Computed values

- HfZr₂S₄Se₂ (space group P3̄m1), arsenic-for-selenium substitution, site fraction 1/8: LDA (remark: doubtful: the moment doesn't fit the electron count, so bands are partly filled on this k-mesh) net spin moment of the cell 0.749 μB, largest spin moment on one atom 0.125 μB
- scheelite-type YVO₄ (space group I4₁/a), nickel-for-vanadium substitution, 25% Ni doping: GAM (remark: doubtful: the cells may be in different spin or electronic states, so their differences needn't come from the stated change) net spin moment of the cell 4.999 μB, largest spin moment on one atom 1.948 μB
- B₆P₂AsSb₃ (space group P3m1), neutral boron monovacancy (next to 3 As and 1 Sb), 48 atoms/cell: LDA (remark: doubtful) net spin moment of the cell 0.000 μB, largest spin moment on one atom 0.000 μB
- AgCu₂PS₄ (space group Pmn2₁), zirconium-for-silver substitution, site fraction 1/4: LDA (remark: doubtful: the moment doesn't fit the electron count, so bands are partly filled on this k-mesh) net spin moment of the cell 0.516 μB, largest spin moment on one atom 0.123 μB
- orthorhombic perovskite KNbO₃, hafnium-for-potassium substitution, 25% Hf doping: vdW-DF-cx (remark: doubtful: the moment doesn't fit the electron count, so bands are partly filled on this k-mesh) net spin moment of the cell 1.24 μB, largest spin moment on one atom 0.263 μB
- Ga₅AlP₃As₃ (space group P3m1), neutral arsenic monovacancy (site 2 of 3), 36 atoms/cell: HSE06 (remark: doubtful) net spin moment of the cell 1 μB, largest spin moment on one atom 0.125 μB
- BaTiO3 (space group C2221), Na substituting for Ba (site 2 of 2), 1 in 6: PBEsol+U net spin moment of the cell 0.998 μB, largest spin moment on one atom 0.443 μB
- NaHgPO₄ (space group Cmcm), germanium-for-phosphorus substitution, site fraction 1/4: LDA net spin moment of the cell 0.964 μB, largest spin moment on one atom 0.185 μB